Simulation summary

* IrCo (10-11) [No. 164], d_slab = 6.6 Å: HISS (remark: doubtful: it includes the strain energy of another functional's geometry) surface energy per unit area 2.74 J/m^2
* Ti4CrGa3 [I4/mmm], (100) surface, 8.5 Å film: DFT-r2SCAN surface energy per unit area 1.88 J/m^2
* MoAlSb (100) [No. 107], d_slab = 3.4 Å: DFT-r2SCAN surface energy per unit area 1.67 J/m^2
* Ti3Cu4Ge2 (10-10) [No. 189], d_slab = 15.9 Å: r2SCAN+rVV10 (remark: doubtful: it includes the strain energy of another functional's geometry) surface energy per unit area 2.29 J/m^2
* KNCO [R3m], (11-20) surface, 8.3 Å film: r2SCAN+rVV10 surface energy per unit area 0.24 J/m^2
* LaRhAsF [P4/nmm], (101) surface, 10.9 Å film: DFT-r2SCAN surface energy per unit area 1.09 J/m^2
* UBN (100) [No. 63], d_slab = 5.3 Å: PBEsol+SOC (remark: doubtful: it includes the strain energy of another functional's geometry) surface energy per unit area 2.79 J/m^2
* SrBiO2Br (010) [No. 11], d_slab = 8.5 Å: DFT-r2SCAN surface energy per unit area 0.50 J/m^2
* RaBe2P2 (100) [No. 139], d_slab = 5.6 Å: DFT-PBEsol surface energy per unit area 0.99 J/m^2
* UMoC2 (010) [No. 62], d_slab = 7.9 Å: SCAN+rVV10 (remark: doubtful: it includes the strain energy of another functional's geometry) surface energy per unit area 3.32 J/m^2
* MgCd2SSe2 (100) [No. 36], d_slab = 6.3 Å: MACE-MPA-0+D3(BJ) (machine-learned potential) surface energy per unit area 0.47 J/m^2
* Rb2RhCo2S4 (110) [No. 69], d_slab = 4.9 Å: PET-OMat-S (machine-learned potential) surface energy per unit area 0.62 J/m^2